Calculated properties

With CCSD(T)//ωB97X-D3(BJ), we obtain for the gas-phase ion-pair formation e⁻ + ScCl2(OiPr) → ScCl(OiPr)⁺ + Cl⁻ + e⁻ (remark: not checked against measurements) a minimum energy thermochemically required for the reaction at 0 K of 8.04 eV.

With r²SCAN+rVV10, we obtain for a single Sb adatom at an A step (with a square microfacet) of Re(0001) (remark: not checked against measurements) an adsorption energy at the step foot, relative to the free atom (negative = bound) of -5.566 eV.

Calculations on interstitial Li neighboring In substituting for Hf (Li$_\text{i}$–In$_\text{Hf}$) in m-HfO$_{2}$ (charge +1, spin 1/2, about C1 symmetry, nucleus: In with 7 O at 2.11 to 2.46 Å and 1 Li at 2.36 Å, part of the defect, 4.44 Å from the atom with the most spin) with PBEsol on HSE06 geometries yield an indium-115 quadrupole coupling constant eQV_zz/h of 159 MHz and an integrated spin magnetization in the atom's Voronoi volume of 0.005 electrons.

With PBEsol, we obtain for P substituting for Si (P$_\text{Si}$) in β-Si$_{3}$N$_{4}$ (space group P6$_{3}$/m) (charge -3, P relaxed off the site, like an interstitial beside a vacancy) a distance r(P–N) to the 3rd nearest of the N atoms adjacent to P or to its site before relaxation of 2.78 Å, a longitudinal spring constant between phosphorus and its 3rd nearest nitrogen atom among the neighbors of its relaxed and initial positions of 0.9 eV/Å², a distance r(P–N) to the 4th nearest N (counting atoms neighbouring P or its site before relaxation) of 3.55 Å and a P–N bond-stretching force constant (4th closest N atom among the neighbours of P and of its original site) of -0.3 eV/Å².

Calculations on the reaction O-H* + ScCp3 → O-Sc(C5H5)2* + CpH (first ligand exchange) on (101) face of α-cristobalite (SiO$_{2}$) bearing 4.9 single silanols (≡Si–OH) per square nanometre (1.63 nm² cell) with r²SCAN+rVV10 (remark: a ligand has slipped in that state) yield a ΔZPE of adsorption prior to reaction of -0.05 eV.

Calculations on Sn substituting for Ga neighboring Fe substituting for Ga (Sn$_\text{Ga}$–Fe$_\text{Ga}$) in GaN (in its lowest form at each charge) with r²SCAN (remark: its two charges lie on unlike sites or axes; not checked against measurements) yield a (+/0) CTL above the VBM of 1.97 eV, a pressure coefficient of ε(+1/0) − E$_{V}$ of 9 meV/GPa and a pressure coefficient of E$_{C}$ − ε(+1/0) of 26 meV/GPa.

Calculations on W substituting for Al at the coincidence interface of Al-terminated θ-CuAl2(001) with Ti(0001) (one solute atom per 1.08 nm², matched at 3:15 surface cells, rotated by 15°, Ti strained by 0.1% and -3.6%) with r²SCAN (remark: not checked against measurements; an idealized interface, with no sites tried inside the Ti; the partner has distorted; the host has moments that may be an artifact; the interface was relaxed in a higher electronic state) yield an energy change on moving the solute from a substitutional site in bulk CuAl$_{2}$ to the most stable segregation site of -0.86 eV.

With HSE06 on r²SCAN geometries, we obtain for Ge on Si's site at the Si core of the Frank partial of vacancy type in SiC (space group P63mc) (4H polytype, Burgers vector 1/4[0001], line along ⟨11-20⟩, fault plane (0001), lowest core structure found, one defect per 12.3 Å of line) (remark: the same calculation in r2SCAN missed its lab check in Si) a segregation energy to the dislocation with E$_{F}$ at VBM + 0.59 eV, sign chosen so that positive means attraction of 0.62 eV and a segregation energy to the dislocation with E$_{F}$ at VBM + 2.27 eV, sign chosen so that positive means attraction of 0.41 eV.

Calculations on wurtzite AlN with B on 16.7% of the cation sites and Lu on 16.7% of the cation sites (stress-free, one quasi-random Al32B8Lu8N48 cell, uniform polarization reversal through the layered hexagonal structure) with PBEsol (remark: not checked against measurements) yield a polarization reversal barrier of 237.5 meV per formula unit, a reaction energy of polarization switching, E$_{final}$ − E$_{initial}$, without dopant rearrangement of -17.2 meV per formula unit and a half of the polarisation reversal 2P_s along the c-axis of 122.4 μC cm⁻².

With HSE06 on r²SCAN geometries, we obtain for an O atom (bonded to 4 Zn at 1.95 to 2.02 Å) (the higher in coupling of 2 such) in amorphous GaZnO_x (Ga/Zn = 1/5) (defect-free, quenched sample 3) (remark: such values missed their lab check; a learned potential made the glass) a ¹⁷O QCC (C_Q) of 2.18 MHz.

Calculations on N substituting for O neighboring Mg substituting for Zr (N$_\text{O}$–Mg$_\text{Zr}$) in m-ZrO$_{2}$ (in its lowest form at each charge) with HSE06 (remark: the supercell may bias an open shell's anisotropy; a charge isn't stable at this strain; not checked against measurements) yield a CTL (+2/+1) referenced to the valence band edge, -2% in-plane biaxial strain on (001) of 2.247 eV.

With LAK on r²SCAN geometries, we obtain for an In atom (bonded to 5 O and 1 H; to 6 O without the defect; 2.08 Å from the defect) at an O vacancy holding two H (charge +2; as one H on metal and a hydroxyl; the missing O was bonded to 2 In and 1 Ga; nearest metals Ga at 1.9 Å, In at 2.2 Å, In at 2.2 Å, In at 3.4 Å and In at 3.7 Å) in amorphous InGaO_x (In/Ga = 2/1) (remark: such values missed their lab check, which had only other elements; a learned potential made the glass) a ¹¹⁵In NQCC (C_Q) of -201 MHz.

Calculations on the reaction Ga(C2H5)3(g) → Ga(C2H5)2* + C2H5* (dissociative adsorption; Ga(C2H5)2 goes to the Sb atom and C2H5 to the Ga atom) at two bonded surface atoms (bare Ga and bare Sb) on bare GaSb(110) (1.58 nm² cell) with RPBE//r²SCAN+rVV10 (remark: r2SCAN+rVV10 missed its lab check on barriers) yield an activation barrier from the adsorbed state of 0.36 eV, a TS energy vs. separated reactants of 0.61 eV, a ΔE‡_rev of 0.56 eV and an overall barrier height, largest energy difference between any state and a later, higher one of 0.61 eV.

With r²SCAN, we obtain for substitutional rhenium on an molybdenum site in a-MoN (mean over sites) (remark: not checked against measurements; a learned potential made the glass; sites were chosen for an easy hop of the host's atom) a migration barrier into a neighboring Mo vacancy of 1.36 eV.

Calculations on H_i defect in amorphous In-W oxide, cation ratio In:W = 14:1 (156-atom sample no. 5) with r²SCAN + transition-state theory (remark: a learned potential made the glass; not checked against measurements) yield an isotope ratio of diffusion coefficients D$_{H}$/D$_{D}$ at T = 100 °C of 1.6, an isotope ratio of diffusion coefficients D$_{H}$/D$_{D}$ at T = 200 °C of 1.5, an isotope ratio of diffusion coefficients D$_{H}$/D$_{D}$ at T = 300 °C of 1.4 and an isotope ratio of diffusion coefficients D$_{H}$/D$_{D}$ at T = 400 °C of 1.4.

With r²SCAN, we obtain for Pd substituting for Hf (Pd$_\text{Hf}$) in HfC (space group Fm-3m) (remark: not checked against measurements) a solution energy of Pd relative to bulk Pd and bulk Hf of 5.63 eV.

With LAK on r²SCAN geometries, we obtain for an In atom (bonded to 6 O; 3.57 Å from the defect) at an O vacancy holding one H (charge -1; as H on metal; the missing O was bonded to 1 In and 2 Zn; nearest metals Zn at 1.7 Å, In at 1.9 Å, Zn at 2.0 Å, Zn at 3.1 Å and Zn at 3.4 Å) in amorphous InZnO_x (In/Zn = 1/1) (remark: such values missed their lab check, which had only other elements; a learned potential made the glass; it may ionize in a larger cell; metals trap two of the electrons, and in HSE06 such forms are almost never as stable as charge +1) a ¹¹⁵In NQCC (C_Q) of 63 MHz.

Calculations on substitutional Al_Hf in the TiN(001)-electrode/a-HfO$_{2}$/TiN(001)-electrode stack (3.2 Å from the electrode's outer plane at interface 1, in the amorphous HfO2, at a site bonded to 1 N + 5 O, 8.6×10¹³ per cm²) with LAK (remark: one site in one model; the defect moves or rebonds away from this site; includes a wider rearrangement of the stack; only its sign was checked against measurements) yield an electron barrier shift (positive for an increase in effective work function) of 0.23 eV.

With ωB97M-V/C-PCM//B3LYP-D4, we obtain for acid hydrolysis of the W–O bond in the WO$_{3}$ cluster model WO$_{2}$(OH)-OWO$_{2}$OH by aqueous H$_{3}$O⁺ (1 further explicit water, etchant at 1 mol/L, hydrolysis) (remark: this method missed its lab check; rough, as its top isn't a saddle; the metal has fewer neighbors than in many solids, so may react far more easily than its film; the metal may hold too few waters; with so few waters the barrier may be far off; ωB97M-V's barriers on metals are below measured ones; forms with a further bridge, which can be much lower, were left out) a Δ‡G at 25 °C (greatest increase from the reactants or any preceding local minimum) of 70.9 kJ mol⁻¹ and a lg(k/s⁻¹) per bond from Eyring theory at 25 °C and c(etchant) = 1 mol/L of 0.4.

With r²SCAN, we obtain for Al_In-F complex near the a-HfO$_{2}$/a-In$_{2}$O$_{3}$ interface (6.7 Å into the amorphous In2O3 from interface 1) (remark: one site in one model; includes a wider rearrangement of the stack; not checked against measurements) an E$_{b}$(F) at constant q = 0 (vs. free F atom, E$_{b}$ > 0 means bound) of 2.79 eV, a binding energy of F relative to a free F atom (positive if bound), Fermi level at the VBM of amorphous In$_{2}$O$_{3}$ of 3.91 eV, a binding energy of F relative to a free F atom (positive if bound), Fermi level at midgap of amorphous In$_{2}$O$_{3}$ of 3.35 eV and a detachment energy of fluorine as a free atom when the Fermi level lies at the conduction band edge of amorphous In$_{2}$O$_{3}$ of 3.29 eV.

With PBE0-D3(BJ) on r²SCAN+rVV10 geometries, we obtain for the reaction Si-Si + NH3 → Si-NH2 + H-Si of one molecule with one Si-Si bond in Si-rich hydrogenated amorphous silicon nitride (a-SiN:H, 13 at.% H, Si$_{52}$N$_{56}$H$_{16}$ supercell) (at one 2.37 Å bond picked for a low product, with the attacked Si bonded to 3 N and 1 Si, and the leaving Si to 3 N and 1 Si at angles of 98°, 98° and 117° to the bond) (remark: not checked against measurements; the glass is a bond-switching model; other bonds change too) a relative energy ΔE of the reactant complex (free gas + empty glass = 0) of 1.00 eV.

Calculations on the vapor-phase conversion of GeCl$_{2}$ and SiCl$_{3}$ into GeCl and SiCl$_{4}$ by an abstraction mechanism with ωB97M-V//ωB97X-D3(BJ) yield an enthalpy of reaction at 298 K of -58.5 kJ mol⁻¹, a ΔG of reaction at 100 °C and 1 bar of -44.3 kJ mol⁻¹, a ΔG of reaction at 200 °C and 1 bar of -40.6 kJ mol⁻¹, a ΔG of reaction at 300 °C and 1 bar of -36.8 kJ mol⁻¹ and a ΔG of reaction at 400 °C and 1 bar of -33.1 kJ mol⁻¹.

With harmonic transition-state theory on rev-vdW-DF2, we obtain for the reaction Me-amd* → CH3CNCH3* + CH3N* on Al-terminated Ni2Al3(10-11) (Me-amd: N,N'-dimethylacetamidinate) (remark: this method missed its lab check on barriers) a log10 k$_{fwd}$ (s⁻¹) at 200 °C of 6.9, a log10 k$_{fwd}$ (s⁻¹) at 300 °C of 7.8, a log10 k$_{fwd}$ (s⁻¹) at 400 °C of 8.5 and a 300 °C reverse rate constant per site at unit coverages, log10(k/s⁻¹) of 3.0.

Calculations on interstitial Mn in HfSiO4 (space group I41/amd) with HSE06 (remark: a lower state may be missing; less sure for a partly filled d or f shell; a charge may not be stable; the host's gap may be too narrow; this method missed its lab check) yield a (0/-) CTL above the VBM of 6.15 eV, a (0/-) CTL below the CBM of 1.10 eV, a (-/2-) CTL above the VBM of 6.25 eV, a (-/2-) CTL below the CBM of 0.99 eV, a (2-/3-) CTL above the VBM of 6.40 eV and a (2-/3-) CTL below the CBM of 0.85 eV.